First-principles data

amorphous WO3 with 4.1 OH per nm² (a model of tungsten's native oxide) versus amorphous Si3N4 with 4.3 NH2 and 4.3 NH per nm², initial uptake of tris(acetylacetonato)ruthenium with no inhibitor, p_precursor = 10 Pa
functional: transition-state theory on optB88-vdW//r2SCAN+rVV10 (no better than guessing on published processes)
remark: r2SCAN+rVV10 missed its lab check on sticking probabilities; first steps on ideal surfaces, not a film's selectivity; one patch of a glass that a learned potential made; the slab has a lower form; this approach missed its lab check on selectivity; uptake on oxidised W may be too high
log10 of the uptake rate on oxidised W over that on Si3N4 at 150 °C: 10.5
log10 of the uptake rate on oxidised W over that on Si3N4 at 250 °C: 9.8
log10 of the uptake rate on oxidised W over that on Si3N4 at 350 °C: 8.7